Simulation summary

- hydroxylated MgO(111) bearing 13.1 bridging OH groups per nm², reaction O-H* + Hf(NMe2)4 → O-Hf(NMe2)3* + HNMe2 (first ligand exchange), 0.91 nm² simulation cell: r2SCAN+rVV10 (remark: crowded by its periodic images) R(H-N) in the transition-state geometry, new bond 1.21 Å, R(Hf-O) in the transition-state geometry, new bond 2.05 Å, transition-state interatomic distance of the O–H bond broken in the reaction 1.30 Å, transition-state interatomic distance of the Hf–N bond broken in the reaction 2.43 Å, lower bound on the magnitude of the imaginary frequency at the transition state 540 cm-1
- gas-phase ion-pair formation e⁻ + SiCl(NHMe) → SiCl⁻ + NHMe⁺ (rearranged) + e⁻: B2GP-PLYP-D3(BJ)//ωB97X-D3(BJ) (remark: not checked against measurements) thermochemical threshold Eth(0 K) 9.07 eV
- pristine Cu(111), ordered monolayer of the phosphonic acid C11H25O3P (R-PO(OH)2 → RPO3H* + ½ H2, R = undecyl), 3.64 molecules/nm², 1 per cell: r2SCAN+rVV10 on rev-vdW-DF2 geometries (remark: this kind of calculation missed its lab check; such changes were mostly too negative) WF shift vs. uncoated substrate -1.05 eV
- reaction CH2NH2* → CH2* + NH2* on Si/Ti-terminated C54-TiSi2(131) (axes a < b < c): r2SCAN+rVV10//rev-vdW-DF2 (remark: the same calculation in rev-vdW-DF2 missed its lab check) energy barrier for the surface reaction from the adsorbed initial state 0.91 eV
- amorphous In-Ga oxide (In:Ga = 1:1), Ga atom (with a share of the trapped electrons; neighbours O at 1.86, 1.88 and 2.01 Å; nearest metal In at 2.70 Å; 1.6 Å from the defect) at an O vacancy (charge 0; the missing O was bonded to 1 In and 2 Ga; nearest metals Ga at 1.6 Å, In at 1.6 Å, Ga at 2.7 Å, Ga at 3.0 Å and In at 3.2 Å): HSE06 on r2SCAN geometries (remark: such values missed their lab check; a learned potential made the glass) ⁷¹Ga quadrupole coupling constant (C_Q) -22.4 MHz, quadrupole asymmetry parameter η 0.82
- Al-terminated Al3Ta(110) with an adlayer of CH3C, periodic surface cell of 1.4 square nanometres: r2SCAN+rVV10//rev-vdW-DF2 (remark: not checked against measurements; the surface itself rearranges; lies above a mixture of thinner and denser layers in rev-vdW-DF2; may be too high, as it was run without spin) ΔEf per adsorbate at 8.6 nm^-2 vs. CH4(g) and H2(g), mean 2.82 eV
- gaseous CH2=C=O, name: ketene: binary-encounter-Bethe (BEB) theory on Hartree-Fock orbitals with an ωB97M-V threshold (remark: not checked against measurements) total ionization cross section at an incident electron energy of 70 eV 5.14 Å², total ionization cross section at an incident electron energy of 100 eV 5.17 Å², total ionization cross section at an incident electron energy of 200 eV 4.29 Å², total ionization cross section at an incident electron energy of 500 eV 2.61 Å², total ionization cross section at an incident electron energy of 1000 eV 1.61 Å²
- α-cristobalite SiO2 (101) with silanol number αOH = 4.9 nm⁻² (single silanols), surface O atom (bonded to Si, and to Ta of the adsorbate; 0.3 Å below the adsorbate-free surface's top heavy atom) beside the adsorbed product of the step O-TaCl4* + BEt3 → O-TaEtCl3* + BEt2Cl (earlier: TaCl5 binds at O-H and loses Cl as HCl), surface coverage 0.61 nm⁻²: r2SCAN+rVV10 (remark: the product may have lower forms) d_O-Si 1.65 Å, distance from surface O to the bonded Ta atom of the adsorbate 1.88 Å
- reactant complex of the gas-phase ligand exchange Ni(EtCp)2 + AlH3 → NiH(EtCp) + AlH2(EtCp), on the triplet surface: PW6B95-D3(BJ)//ωB97X-D3(BJ) (remark: not checked against measurements) enthalpy at 298 K with respect to the infinitely separated reactants -60.7 kJ/mol
- amorphous form of InGaZnO4, In atom (bonded to 5 O; 2.78 Å from the defect) at interstitial H (charge -1; as H on metal; nearest metals Zn at 1.7 Å, In at 1.8 Å, Zn at 2.8 Å, In at 2.8 Å and Ga at 2.9 Å): LAK on r2SCAN geometries (remark: such values missed their lab check, which had only other elements; a learned potential made the glass; usually not the lowest form at this charge) QCC C_Q for In-115 244 MHz
- gas-phase reaction AsH2(tBu) + NH3 → AsH2(NH2) + isobutane: transition-state theory on r2SCAN-D4//PBE0-D3(BJ) (remark: not checked against measurements; the barrier from the reactants' complex may be much higher) log10 of the rate per molecule in s⁻¹ at a co-reactant partial pressure of 100 Pa and 200 °C -24.7, log10 of the rate per molecule in s⁻¹ at a co-reactant partial pressure of 100 Pa and 300 °C -19.9, log10 of the rate per molecule in s⁻¹ at a co-reactant partial pressure of 100 Pa and 400 °C -16.6
- (0001) face of graphite, one impact of a neutral 5 eV Ar atom, incidence angle 45° from the surface normal, impact parameters 1.90 and 0.92 Å to two top-layer C atoms, slab at 0 K, depth measured from the topmost host atom, positive inward: r2SCAN molecular dynamics (remark: the total energy wasn't well conserved; one trajectory, not a mean) lattice kinetic energy of the slab at time 80.6 fs 0.96 eV, lattice kinetic energy of the slab at time 98.8 fs 1.03 eV, lattice kinetic energy of the slab at time 117 fs 0.87 eV, lattice kinetic energy of the slab at time 135.2 fs 0.71 eV, lattice kinetic energy of the slab at time 153.3 fs 1.11 eV, lattice kinetic energy of the slab at time 194.9 fs 1.50 eV
- thermal Ru ALD on Ru(0001) with Ru(cod)(CO)3 as the precursor and then H2O as the co-reactant, doses: 10 Pa for 2 s then 100 Pa for 10 s, with 5 s purges, cod: 1,5-cyclooctadiene: a mean-field microkinetic model on rev-vdW-DF2 (worse than guessing on published processes) (remark: this model missed its lab check; the model has no sink for the precursor's carbon, so any that stays limits growth; rests on which adsorbates are assumed to crowd each other; the precursor may go on decomposing, so the real window may end far lower; the film may be impure; near this end, the cycles swing, perhaps falsely, and their mean is taken) bottom of the ALD process temperature window, scan of 50–400 °C 325 °C
- HfO2 in the tetragonal P42/nmc structure with Al replacing 3.12% of the cations and F replacing 1.56% of the anions, fully relaxed, single Hf31AlO63F SQS: r2SCAN+rVV10 (remark: this method missed its lab check; the tetragonal cell is distorted, and is tetragonal only on average) total energy difference with respect to the polar Pca2_1 polymorph 55.9 meV per formula unit
- In-Zn-O in the amorphous phase (In:Zn at. ratio 1:2), O atom (bonded to 1 In and 3 Zn; 2.64 Å from the defect) (the higher in coupling of 2 such) at an O vacancy holding one H (charge -1; as H on metal; the missing O was bonded to 2 In and 2 Zn; nearest metals Zn at 1.9 Å, Zn at 2.0 Å, In at 2.2 Å, In at 2.4 Å and Zn at 3.3 Å): LAK on r2SCAN geometries (remark: such values missed their lab check; a learned potential made the glass; it may ionize in a larger cell; metals trap two of the electrons, and in HSE06 such forms are almost never as stable as charge +1) NQCC C_Q for ¹⁷O 2.52 MHz
- In-Ga-O in the amorphous phase (In:Ga at. ratio 1:2), 24 In atoms, undefected host, quenched structure no. 2: HSE06 on r2SCAN geometries (remark: such values missed their lab check, which had only other elements; a learned potential made the glass) avg. ¹¹⁵In QCC magnitude (C_Q, all sites) 226 MHz, mean absolute ¹¹⁵In quadrupolar coupling constant C_Q over the 14 sites coordinated by 5 O atoms 247 MHz, mean absolute ¹¹⁵In quadrupolar coupling constant C_Q over the 10 sites coordinated by 6 O atoms 196 MHz
- In-Zn-O in the amorphous phase (In:Zn at. ratio 1:1), In atom (bonded to 6 O at 2.13 to 2.36 Å), undefected host, quenched structure no. 2: r2SCAN with semicore states (remark: such values missed their lab check, which had only other elements; a learned potential made the glass) QCC C_Q for In-115 -222 MHz
- AlOF in amorphous form, ligand transfer F* + AlCl(CH3)2 → Cl* + AlF(CH3)2, which hands Cl to a top Al atom (originally bonded to 4 F and 2 O), in-plane supercell area: 1.39 nm2: r2SCAN+rVV10 (remark: one site of one small amorphous model; the starting site has a lower form) d_Cl-Al (new bond, product) 2.17 Å
- ligand-exchange pathway from IrF6 + Al(CH3)2Cl to IrClF5 + Al(CH3)2F in the gas phase: ωB97M-V//ωB97X-D3(BJ) quantum tunnelling correction factor at 100 °C from the Eckart model for the highest transition state 1, quantum tunnelling correction factor at 200 °C from the Eckart model for the highest transition state 1, quantum tunnelling correction factor at 300 °C from the Eckart model for the highest transition state 1, quantum tunnelling correction factor at 400 °C from the Eckart model for the highest transition state 1
- cubic Sc2O3 (Ia-3), V(O) center, lowest formation energy configuration for each q: DD-r2SCAN (remark: not checked against measurements) (+/0) level relative to the valence band maximum 4.81 eV, pressure coefficient of the energy separation from the VBM up to the (+1/0) level -3 meV/GPa, pressure coefficient of EC − ε(+1/0) 11 meV/GPa
- cubic Y2O3 (Ia-3), interstitial O next to interstitial O, in its lowest form at each charge: r2SCAN meta-GGA (remark: not checked against measurements) (+/0) level relative to the valence band maximum 0.14 eV, pressure coefficient of the energy separation from the VBM up to the (+1/0) level -14 meV/GPa, pressure coefficient of EC − ε(+1/0) 41 meV/GPa
- gas-phase reaction ZrCp2(OiPr)2 → ZrCp2H(OiPr) + Me2CO: ωB97M(2)//PBE0-D3(BJ) (remark: not checked against measurements) single-step enthalpy barrier at 298 K 201.7 kJ/mol
- monoclinic P21/c ZrO2 co-doped with Sr (3.12%) and W (3.12%) on the cation sublattice, fully relaxed, single Zr30SrWO64 SQS: DFT-LDA (remark: not checked against measurements) minimum pseudocubic lattice parameter 5.094 Å, intermediate pseudocubic lattice parameter 5.193 Å, longest cell edge in the pseudocubic setting 5.231 Å
- monoclinic ZrO2 (P21/c), Ge on Zr's site, charge +1, spin 1/2, about C1 symmetry, nucleus: Zr with 7 O at 2.03 to 2.22 Å, 2.21 Å from the atom with the most spin: HSE06 hybrid DFT (remark: the isotropic part lacks core polarization) axial hyperfine parameter b of ⁹¹Zr (defined by A∥ = a + 2b) -0.55 MHz
- PbSe (Fm-3m), glide on (001) with slip vector 1/2[110], interplanar spacing 3.09 Å at the slip plane: HSE06 on r2SCAN geometries (remark: not checked against measurements) γ_usf with in-plane atomic positions held fixed and relaxation along the plane normal 281 mJ/m²
- the aqueous equilibrium [Sc(OH)3(H2O)3] ⇌ [Sc(OH)4(H2O)2]⁻ + H⁺: PBE0-D3(BJ)/SMD//B3LYP-D4 with no outer waters and a literature proton hydration energy (remark: the same calculation in ωB97M-V/SMD missed its lab check; the method's mean absolute error on like measurements is 4.1 log units) pKa (25 °C) 14.8
- OH-covered Cu2O(100) (5.6 bridging OH per nm²), a model for native Cu oxide, reaction O-H* + Hf(OiPr)4 → O-Hf(OiPr)3* + iPrOH (Hf(OiPr)4 = tetraisopropoxohafnium), 1.43 nm² supercell, gas pressure 10 Pa: transition-state theory on r2SCAN+rVV10 (remark: this method missed its lab check on sticking probabilities; crowded by its periodic images; includes a rearrangement of the surface) log10(net TOF / s⁻¹) at 150 °C, without competing reactions 4.1, log10(net TOF / s⁻¹) at 250 °C, without competing reactions 4.1, log10(net TOF / s⁻¹) at 350 °C, without competing reactions 4.0, log10(net TOF / s⁻¹) at 450 °C, without competing reactions 4.0
- pristine W(110), surface W atom (bonded to 10 W, and to Cl and Al of the adsorbate; 0.1 Å above the adsorbate-free surface's top heavy atom; one of 2 alike) beside reacted AlCl3 (split into AlCl (on W) and 2 × Cl (on W)), surface coverage 0.88 nm⁻²: r2SCAN+rVV10 (remark: other products may be lower) length of the shortest tungsten–tungsten bond 2.70 Å, maximum W–W bond length 3.27 Å, distance from surface W to the bonded Cl atom of the adsorbate 2.58 Å, distance from surface W to the bonded Al atom of the adsorbate 2.64 Å
- aminated monoclinic HfO2(001), with 3.8 bridging NH2 and 3.8 bridging OH per nm², band of the rock of NH2 bonded to two Hf (4 modes per cell), slab model with a cell area of 1.1 nm²: DFT (PBEsol) (remark: not checked against measurements) infrared intensity I⊥ (per cell, field perpendicular to the surface plane) 1.4 km/mol
- gas-phase ion-pair formation e⁻ + GeMe3(OtBu) → GeMe2(OtBu)⁺ + CH3⁻ + e⁻: r2SCAN-D4//ωB97X-D3(BJ) (remark: not checked against measurements) thermochemical threshold Eth(0 K) 9.39 eV
- gas-phase electron-impact dissociative ionization BCl2(OH2) + e⁻ → Cl⁺ + BCl(OH2) + 2e⁻: B2GP-PLYP-D3(BJ)//ωB97X-D3(BJ) (remark: not checked against measurements; a ligand is only loosely held, with no true bond) thermochemical threshold Eth(0 K) 16.57 eV
- P6_3mc AlN, film orientation (0001), biaxial strain +2%, switching path: uniform, via layered hexagonal: DFT-LDA (remark: the same calculation in r2SCAN+rVV10 missed its lab check; real films switch at far lower fields) intrinsic Ec from the steepest slope of the path (forward) 27.5 MV/cm, backward-switching intrinsic Ec, from the steepest gradient of the energy–polarization path 27.4 MV/cm